Computed values

Q: What does HISS give for an O vacancy near the interface of amorphous Al2O3 on amorphous InGaZnO4 (2.0 Å into the amorphous Al2O3 from interface 1, at a site bonded to 2 Al + 1 In) (remark: one site in one model; a metastable level in HSE06; the same calculation in HSE06 missed its lab check)?
A: The E_t − E_v (+1/0), a-InGaZnO4 is 2.92 eV.

Task: estimate the hybrid DFT (HSE06) result for extra H atom at an interstitial site near the amorphous SiO2/amorphous InGaZnO4 interface (host a-SiO2, depth from interface 2: 0.3 Å, bonded neighbors: 1 O at q = +1, 1 In and 1 Zn at q = -1) (remark: one site in one model; one charge is only metastable; the H stays a proton, with its electrons on the stack's own atoms; a charge may be bound only by the small cell; its depth differs with its charge; this method missed its lab check).
Answer: E_t − E_v (+1/0), a-InGaZnO4 3.45 eV, (+1/0) charge transition level below the CBM of amorphous InGaZnO4 -0.82 eV, E_t − E_v (+1/0), a-SiO2 4.59 eV and (+1/0) charge transition level below the CBM of amorphous SiO2 2.89 eV

Task: estimate the hybrid DFT (HSE06) result for missing O atom near the interface of amorphous HfO2 with amorphous InGaZnO4 (d_int = 1.1 Å (in a-HfO2, from interface #1)) (remark: one site in one model; one charge is only metastable; this method missed its lab check).
Answer: E_t − E_v (+1/0), a-InGaZnO4 4.02 eV